an N vacancy with added F near the interface of h-BN on monolayer MoS2, 1.8 Å into the h-BN from interface 1 by HSE06+D3(BJ) (remark: one site in one model; this method missed its lab check) -> isotropic 11B hyperfine parameter at the most spin-polarized atom in charge state +1 397.6 MHz